Within PBEsol, BeZnGe2As4 [I-4] is found to have an energy of formation of -0.14 eV per atom. Within HSE06, PbHg₃Te₄ [P4̄3m] is found to have an energy of formation of -0.23 eV per atom. Within r2SCAN, Be₄SeS₃ [Amm2] is found to have an energy of formation of -1.10 eV per atom. Within SevenNet-l3i5 (machine-learned potential), BaScHg₂Al₂ [P3̄m1] is found to have an energy of formation of -0.36 eV per atom. Hf₂TiAl [Fm3̄m] was studied in r2SCAN (remark: doubtful), where its energy of formation equals -0.19 eV per atom. Within MACE-MPA-0 (machine-learned potential), Pd₃PtNi₄Ge₂Si₂ [I4mm] is found to have an energy of formation of -0.53 eV per atom. Ag₂LaZn₃ [P6/mmm] was studied in HSE06 (remark: doubtful: it includes the strain energy of another functional's geometry), where its energy of formation equals -0.30 eV per atom. Ba₂Cd₂In [Immm] was studied in LDA (remark: doubtful: it includes the strain energy of another functional's geometry), where its energy of formation equals -0.34 eV per atom. Within r2SCAN-L, Ag2CdPbS2Se2 [Fmm2] is found to have an energy of formation of -0.32 eV per atom. Within PBEsol, LaSc3InN5 [Imm2] is found to have an energy of formation of -1.37 eV per atom. BaSiClF₅ [I4mm] was studied in PET-MAD-S 1.6+D3(BJ) (machine-learned potential), where its energy of formation equals -3.46 eV per atom. Within r2SCAN, Mg₂ScNbO₆ [C2/m] is found to have an energy of formation of -3.09 eV per atom. Within r2SCAN, Na5LiO6 [R32] is found to have an energy of formation of -1.15 eV per atom. Within vdW-DF3-opt2, TiPt₂S₃Se₃ [P3m1] is found to have an energy of formation of -0.69 eV per atom. Within BEEF-vdW, Rb2MoCl4Br2 [I4/mmm] is found to have an energy of formation of -1.51 eV per atom. TiMo₂CN₂ [P3m1] was studied in RPA@PBEsol (remark: doubtful: it includes the strain energy of another functional's geometry), where its energy of formation equals -0.60 eV per atom. Within WC, LaCuRhGe₂ [I4̄m2] is found to have an energy of formation of -0.69 eV per atom. Fr₂KYCl₆ [Fm3̄m] was studied in HSE06 (remark: doubtful: it includes the strain energy of another functional's geometry), where its energy of formation equals -2.29 eV per atom. ZnY₂O₄ [Cmcm] was studied in r2SCAN, where its energy of formation equals -2.96 eV per atom. Within r2SCAN, LiTaIrIn [F4̄3m] is found to have an energy of formation of -0.51 eV per atom. Within HSE06, Cd₃Mg₅S₆Se₂ [P3m1] is found to have an energy of formation of -1.22 eV per atom. Within mBEEF, ZrNb₂N₃ [P4/nmm] is found to have an energy of formation of -1.28 eV per atom. Within SG4, RbSnAlF₆ [P1] (remark: doubtful: it includes the strain energy of another functional's geometry) is found to have an energy of formation of -2.90 eV per atom. Within PBEsol, TiTaWAl [F4̄3m] is found to have an energy of formation of -0.17 eV per atom.